DFT results

[r²SCAN on HSE06 geometries] bixbyite In2O3, Mn replacing In, charge +1, spin 3/2, on the In site with 6 O at a mean 2.18 Å, about S6 symmetry, nucleus: O with 1 Mn at 1.96 Å and 3 In at 2.21 to 2.28 Å, 1.96 Å from the atom with the most spin, mean of 6 alike: CQ(¹⁷O) = -3.81 MHz, spin-up minus spin-down electron count in the atom's Voronoi cell = -0.009 electrons
[r2SCAN meta-GGA] ordered Hf0.5Zr0.5O2 (space group Pc), Mn interstitial, atomically ordered alloy, minimum-energy site along the migration pathway (remark: a rival form or path lies close; the supercell may bias an open shell's anisotropy; not checked against measurements): minimum principal component of the elastic dipole tensor for q = 0 (positive = expansive) = 9.9 eV, P2 (q = 0), elastic dipole tensor eigenvalue with P1 ≤ P2 ≤ P3 (positive for expansion) = 12.1 eV, largest principal value of the elastic dipole tensor in charge state 0 (positive for lattice expansion) = 18.1 eV